formula; symmetry; system; method; remark; result
AgZn2GaO4; P2/m, #10; -; MACE-MPA-0 (machine-learned potential); without LO-TO splitting; maximum zone-center phonon frequency (no LO-TO splitting) 600 cm⁻¹
In6P4SbAs; C2, #5; +3.6% shear, axes [100] and [010]; PBE; -; calculated bandgap 0.00 eV
Hg2SSe; P3m1; -2.4% biaxial strain in the (0001) plane; MACE-MPA-0 (machine-learned potential); -; "strain energy Es 7.637 meV/atom; mean in-plane normal stress in the tension-positive convention -1.775 GPa"
Li2TiWO6; R3, #146; -; PBE; -; calculated direct band gap 3.646 eV
ordered Sc0.5In0.5N; R-3m, #166; -; PET-OMAD-S+D3(BJ) (machine-learned potential); -; "elastic stiffness constant C44 108.1 GPa; Poisson's ratio (Hill) 0.245; vL (polycrystal) 7.306 km/s; polycrystalline transverse sound velocity 4.244 km/s; ΘD (elastic) 619.9 K"
Cr2TlO5; Pmn2_1, #31; -; PBE+U; -; volume 17.3 Å³ per atom
Bi2ScIn3Sb2Te12; -; 2D form, biaxial in-plane strain ε = -1.5%; PBE; doubtful; IP 5.13 eV
SnGeSi; Pmm2, #25; -0.75% [001] uniaxial strain; GFN1-xTB (tight binding); -; "strain energy Es 0.178 meV/atom; longitudinal stress in uniaxial tension (+) or compression (−) -0.355 GPa"